First-principles data

mBEEF predicts that a (101) surface slab of Rh5Al (~11 Å thick ({331} of the parent cubic lattice), outermost Rh replaced by Ir) has a work function of 5.02 eV. r²SCAN+SOC gives the Ir2PdGa3(1 0 1) surface (#123) (5.6 Å slab) a work function of 4.36 eV. AM05 predicts that HfTiSi2 (#5) has a density of states within about 0.4 eV of the Fermi level of 0.397 states/eV per atom. r²SCAN gives a neutral vacancy on the Fe sublattice (VFe) (site 1 of 3) in Sr4Fe3IrSi4 (#115) (24-atom supercell) a density of states within about 0.4 eV of the Fermi level of 0.720 states/eV per atom. PBEsol gives a (001) film of Mn3Co2 (about 9 Å thick ({11-21} on the underlying hexagonal axes), with Fe for the outermost Co) (remark: doubtful) a work function of 4.34 eV. RS-DDH gives Fe on the Mn site (FeMn) in FrRbMnF5 (#47) (1 in every 4 substituted) a theoretical widest gap near the Fermi level of 6.563 eV, a theoretical gap between filled and empty levels of 6.563 eV, a net spin moment of the cell of 1 μB and a largest spin moment on one atom of 4.376 μB. r²SCAN gives Ga substituting for Au in WPt6Au (P4/mmm) (1 in 4) a density of states within about 0.4 eV of the Fermi level of 0.614 states/eV per atom. r²SCAN+D4 predicts that P on the N site (PN) (site 4 of 4) in In3AlN4 (#7) (1 in every 16 substituted) has a theoretical widest gap near the Fermi level of 0.677 eV and a theoretical gap between filled and empty levels of 0.677 eV. HSE06 gives a 2D sheet of YHSe2 an ionization energy of 6.56 eV. HSE06 gives stannite Cu2ZnSnSe4 (remark: doubtful) a theoretical widest gap near the Fermi level of 0.640 eV. Measurements on Cu2ZnSnSe4 (kesterite, I-4) find a band gap of 1.0 eV (approximate value). HISS predicts that the (10-10) surface of BaRuV2O8 (P-3m1) (14.3 Å film) has a largest spin moment on one atom of 1.679 μB. r²SCAN+SOC gives Pb on the Ga site (PbGa) (3-fold site) in Ba2Sr3InGa5 (#187) (1 in every 20 substituted) a density of states within about 0.4 eV of the Fermi level of 0.547 states/eV per atom.